Simulation summary

Crystal & Case & Functional & Remark & Result \\
\hline
Si dangling bond with two Si and one O back bonds near the Si(001)/Al2O3 interface & 0.6 Å into the Si from interface 1, the upper (001) face of Si against Al2O3, total charge +1, reaction: Si-H + H in a bond of the channel → bare Si + H2 & r²SCAN & one path at one site in one model; an end point may not be fully relaxed; more than one step, with one saddle converged; the same calculation in HSE06 missed its lab check & forward barrier 0.87 eV \\
silicon dangling bond with three silicon back bonds near the interface of HfO2 on SiO2/Si(001) & 0.6 Å into the Si from interface 4, the lower (001) face of Si against SiO2, total charge 0, reaction: Si• + H2 → Si-H + H & RPBE & one path at one site in one model; the released atom ends up bonded, not free; an end point may not be fully relaxed; more than one step, with one saddle converged; the same calculation in HSE06 missed its lab check & forward barrier 1.07 eV \\
Si dangling bond with two Si and one O back bonds near the Si(001)/SiO2 interface & 1.2 Å into the Si from interface 1, total charge 0, reaction: Si• + H2O → Si-OH + H & HSE06 & one path at one site in one model; the released atom ends up bonded, not free; an end point may not be fully relaxed; more than one step, with one saddle converged; the path dips below its start; not checked against measurements & forward barrier 0.59 eV \\
near-interface V_O, a-Al2O3 on bixbyite In2O3(001) & 2.5 Å into the bixbyite In2O3 from interface 2, total charge 0, reaction: the O vacancy + H2 → 2 H on its cations & RPBE & one path at one site in one model; not checked against measurements & forward barrier 0.50 eV; reverse barrier 1.05 eV; reaction energy (final less initial state) -0.56 eV \\
a Si dangling bond (backed by two N and one O) near the interface of Si4O5N2 on Si(001) & 1.9 Å into the amorphous Si4O5N2 from interface 1, total charge 0, reaction: Si-H + HCl → Si-Cl + H2 & RPBE & one path at one site in one model; not checked against measurements & forward barrier 1.82 eV; reverse barrier 2.10 eV; reaction energy (final less initial state) -0.28 eV \\
regular Si–O bond near the a-SiO2/a-InGaZnO4 interface (model 2) & 2.1 Å into the amorphous SiO2 from interface 1, total charge 0, reaction: Si-O + H2 → Si-H + H-O & RPBE & one path at one site in one model; may include a change elsewhere in the stack; the reactants have a lower arrangement; not checked against measurements & forward barrier 2.23 eV; reaction energy (final less initial state) 1.26 eV \\
O vacancy near the SiO2/Si0.75Ge0.25(001) interface, with Si0.75Ge0.25 strained to Si & 0.1 Å into the amorphous SiO2 from interface 1, total charge 0, reaction: Si-Si + H2 → Si-H + H-Si & HSE06 & one path at one site in one model; not checked against measurements & forward barrier 2.14 eV; reverse barrier 2.77 eV; reaction energy (final less initial state) -0.63 eV \\
regular O atom near the a-HfO2/a-InGaZn4O7 interface & 0.1 Å into the amorphous InGaZn4O7 from interface 2, total charge +1, reaction: O-H → H on another O, sought towards the channel's middle & HISS & one path at one site in one model; not checked against measurements & forward barrier 0.44 eV; reverse barrier 0.55 eV; reaction energy (final less initial state) -0.11 eV \\
vacant O site near the boundary between non-crystalline Al2O3 and non-crystalline SiO2 & 0.6 Å into the amorphous Al2O3 from interface 1, total charge +2, reaction: H in the O vacancy + H on a nearby anion → the vacancy + H2 & HISS & one path at one site in one model; the H2 is bound to the site; not checked against measurements & forward barrier 1.24 eV; reverse barrier 0.24 eV; reaction energy (final less initial state) 1.00 eV \\
an O vacancy near the interface of amorphous HfO2 on amorphous InGa3Zn2O8 & 1.7 Å into the amorphous InGa3Zn2O8 from interface 2, total charge +2, reaction: H in the O vacancy + H on a nearby anion → the vacancy + H2 & r²SCAN & one path at one site in one model; not checked against measurements & forward barrier 0.70 eV; reverse barrier 0.36 eV; reaction energy (final less initial state) 0.34 eV \\
threefold-coordinated In atom (two P neighbors, one O neighbor, one dangling bond) near the HfO2/In-terminated InP(001) interface & 0.9 Å into the InP from interface 2, the lower cation-terminated (001) face of InP against HfO2, total charge 0, reaction: In• + H2 → In-H + H & LC-ωPBE & one path at one site in one model; the dangling bond's spin starts on another atom; the released atom ends up bonded, not free; not checked against measurements & forward barrier 1.96 eV; reverse barrier 1.11 eV; reaction energy (final less initial state) 0.85 eV \\
O vacancy near the SiO2/polar-GaN interfaces & 1.2 Å into the amorphous SiO2 from interface 1, the Ga face, (0001), of GaN against SiO2, total charge +1, reaction: H in the O vacancy → the vacancy + H on a nearby anion & HISS & one path at one site in one model; not checked against measurements & forward barrier 2.70 eV \\
Ge dangling bond back-bonded to three O atoms near the GeO2/Ge(111) interface & 5.9 Å into the amorphous GeO2 from interface 2, total charge 0, reaction: Ge• + H2 → Ge-H + H & r²SCAN & one path at one site in one model; not checked against measurements & forward barrier 1.07 eV; reverse barrier 0.06 eV; reaction energy (final less initial state) 1.00 eV \\
regular As-As bond near the Al2O3/As-terminated In0.5Ga0.5As(001) interface & 1.2 Å into the In0.5Ga0.5As from interface 1, the upper As-terminated (001) face of In0.5Ga0.5As against Al2O3, total charge 0, reaction: among the atoms of As-As + HF, a step that breaks As-As, Al-O and F-H and forms As-As, As-H, Al-F and Al-F & RPBE & one path at one site in one model; a more direct path may be much lower; an end point may not be fully relaxed; the path dips below its start; not checked against measurements & forward barrier 0.29 eV \\
dangling bond of C3≡Si• type near the Al2O3/4H-SiC(0001) interface & 0.8 Å into the 4H-SiC from interface 1, the Si face, (0001), of 4H-SiC against Al2O3, total charge 0, reaction: Si• + HF → Si-F + H & LC-ωPBE & one path at one site in one model; a route with other bond changes is lower; not checked against measurements & forward barrier 1.03 eV; reverse barrier 0.88 eV \\
threefold-coordinated As atom (two Ga neighbors, one Al neighbor, one dangling bond) near the Al2O3/As-terminated GaAs(001) interface & 1.0 Å into the GaAs from interface 2, the lower As-terminated (001) face of GaAs against Al2O3, total charge +1, reaction: among the atoms of As-H + H in a bond of the channel, a step that breaks As-Al and As-H and forms As-H and Ga-As & r²SCAN & one path at one site in one model; a more direct path may be much lower; not checked against measurements & forward barrier 0.63 eV; reverse barrier 1.62 eV \\
near-interface regular Si–O bond, a-HfO2 on a-SiO2 & 1.3 Å into the amorphous SiO2 from interface 1, total charge 0, reaction: Si-O + H2O → Si-OH + H-O & HISS & one path at one site in one model; not checked against measurements & forward barrier 3.94 eV; reverse barrier 1.03 eV; reaction energy (final less initial state) 2.91 eV \\
Si₂Ge≡Si• centre near the HfO2/SiO2/Si0.75Ge0.25(001) interface, Si0.75Ge0.25 pseudomorphically strained to Si & 0.4 Å into the Si0.75Ge0.25 from interface 1, the upper (001) face of Si0.75Ge0.25 against SiO2, total charge +1, reaction: Si-H + H in a bond of the channel → bare Si + H2 & HISS & one path at one site in one model; the reactants have a lower arrangement; the same calculation in HSE06 missed its lab check & forward barrier 0.98 eV; reaction energy (final less initial state) 0.39 eV \\
near-interface N dangling bond with two Si back bonds for Si3N4 on polar-oriented GaN & 2.4 Å into the amorphous Si3N4 from interface 2, the N face, (000-1), of GaN against Si3N4, total charge 0, reaction: N• + H2 → N-H + H & LC-ωPBE & one path at one site in one model; the released atom ends up bonded, not free; not checked against measurements & forward barrier 1.03 eV \\
N-Al2Ga dangling bond near the polar Al0.25Ga0.75N/Si3N4 interfaces & 0.8 Å into the Al0.25Ga0.75N from interface 2, the N face, (000-1), of Al0.25Ga0.75N against Si3N4, total charge 0, reaction: N-H + H′2 → N-H′ + HH′ & HSE06 & one path at one site in one model; an end point may not be fully relaxed; more than one step, with one saddle converged; not checked against measurements & forward barrier 0.93 eV \\
vacant O site near the boundary between non-crystalline HfO2 and non-crystalline InGaZnO4 & 1.5 Å into the amorphous HfO2 from interface 2, total charge +1, reaction: H in the O vacancy → the vacancy + H on a nearby anion & HISS & one path at one site in one model; not checked against measurements & forward barrier 1.27 eV; reverse barrier 1.00 eV; reaction energy (final less initial state) 0.27 eV \\
vacant O site near the boundary between non-crystalline Al2O3 and non-crystalline InGaZn4O7 & 6.7 Å into the amorphous InGaZn4O7 from interface 2, total charge +1, reaction: H in the O vacancy → the vacancy + H on a nearby anion & HSE06 & one path at one site in one model; not checked against measurements & forward barrier 1.44 eV \\
regular O atom near the a-HfO2/a-In2O3 interface & 3.0 Å into the amorphous HfO2 from interface 2, total charge +1, reaction: O-H → H on another O, sought towards the channel's middle & HSE06 & one path at one site in one model; not checked against measurements & forward barrier 0.49 eV; reverse barrier 0.35 eV; reaction energy (final less initial state) 0.14 eV \\
regular O atom near the a-Al2O3/a-InGa3Zn2O8 interface & 5.2 Å into the amorphous Al2O3 from interface 1, total charge +1, reaction: O-H → H on another O, sought towards the channel's middle & HSE06 & one path at one site in one model; the reactants have a lower arrangement; not checked against measurements & forward barrier 0.52 eV; reaction energy (final less initial state) -0.55 eV \\